Computed values

gaseous FeF2(CO)2, name: dicarbonyldifluoroiron by ωB97X-D3(BJ) → Fe-F distance (center to ligand) 1.805 Å, Fe-C distance (center to ligand) 2.180 Å, C-Fe-C angle 100 degrees, smallest C-Fe-F angle 99 degrees, largest C-Fe-F angle 101 degrees, F-Fe-F angle 148 degrees
gaseous FeF2(CO)3⁻, doublet, anion of: tricarbonyldifluoroiron by ωB97X-D3(BJ) (remark: a ground state's spin is unsure) → Fe-F distance (center to ligand) 1.902 Å, shortest Fe-C distance (center to ligand) 1.786 Å, longest Fe-C distance (center to ligand) 1.881 Å, smallest C-Fe-C angle 95 degrees, largest C-Fe-C angle 98 degrees, smallest C-Fe-F angle 86 degrees
gaseous FeF2(CO), name: carbonyldifluoroiron by ωB97X-D3(BJ) → Fe-F distance (center to ligand) 1.786 Å, Fe-C distance 2.219 Å, smallest C-Fe-F angle 99 degrees, largest C-Fe-F angle 100 degrees, F-Fe-F angle 161 degrees